Crystal; Symmetry; System; Functional; Remark; Theoretical band gap [eV]; expt.
Mg2Pd; I4/mcm; (101) surface, 6.3 Å thick film; r2SCAN; -; 0.00; -
Y2Al3Si2; C2/m; (100) surface, 9.9 Å thick film; HSE06; -; 0.00; -
Mg3Hf2ZrNi3; Amm2; -; HSE06; -; 0.00; -
delafossite copper(I) aluminate; R-3m; (11-20) surface, 8.5 Å thick film; HSE06; -; 3.06; -
Pd8InSn2; Immm; (001) surface, 18.2 Å thick film; HSEsol; -; 0.00; -
RbCdInBr6; P312; -; PBEsol; -; 2.67; -
La3Tl4Sn2; C2/m; -; r2SCAN; -; 0.00; -
Cd2HgSSe2; Cmc2_1; -; MS1; -; 0.57; -
full-Heusler Ba2AuSb; -; -; HSE06; -; 0.98; -
AlInSb2; Amm2; -; LDA; -; 0.00; -
TiCrP; P-62m; -; HSE12s; -; 0.00; -
RuCo2Al; Fm-3m; -; PBEsol; -; 0.00; -
Mg3Ir2Ag; P4/mmm; (110) surface, 11.2 Å thick film; MS-PBEl; -; 0.00; -
BaInSb; Pnma; (100) surface, 8.2 Å thick film; HSEsol; -; 0.00; -
ZrWS3Se; Pm; -; r²SCAN+rVV10; -; 0.00; -
ZrIr2Si; Cmcm; -; r2SCAN; -; 0.00; -
Pd5Au3; Cmmm; -; HSE06; -; 0.00; -
EuAu2Ge2; I4/mmm; (100) surface, 4.4 Å thick film; HSE06; -; 0.00; -
TaMoIr4Co2; Pm; -; r2SCAN; -; 0.00; -
V2Ru2Ga; Cmcm; (001) surface, 8.3 Å thick film; HISS; -; 0.00; -
α-rubidium telluride; -; -; HSE06; -; 2.50; Rb2Te (phase not stated): band gap 3.3 eV
Ti4GaGeN2; P-6m2; (11-20) surface, 4.5 Å thick film; LDA; -; 0.00; -
Co2PtAl3; -; (110)-oriented slab, thickness ≈ 8 Å, indices referred to the ordered cell; HSE06; -; 0.00; -
Y2NiAs2; P6_3/mmc; -; PBEsol+DMFT; -; 0.00; -
Nb4Se7S; P3m1; -; HSE06+D3(BJ); -; 0.00; -
Ti3Mo2Pt; Cmmm; -; HSE06; -; 0.00; -
ScIrSn; P-62m; (10-10) surface, 6.5 Å thick film; r²SCAN+D3(BJ); -; 0.00; -
Pt8Al; I4/mmm; (100) surface, 8.3 Å thick film; HSE06; -; 0.00; -
NaNpCO5; Pmn2_1; (100) surface, 7.3 Å thick film; HISS; -; 0.59; -
Sc7Rh2Se2; -; (010)-oriented slab, thickness ≈ 14 Å, indices referred to the ordered cell, Ir substituted for the outermost Rh; HSE06; -; 0.00; -
YInI6; C2; 2D sheet, thickness of 2 layers; HSE06+D3; -; 2.72; -
SbSeCl; P2_1/m; 2D sheet, 1 ML; r²SCAN+D3(BJ); doubtful: it relaxed to a cell whose proportions differ from the given one's by over 8%; 1.38; -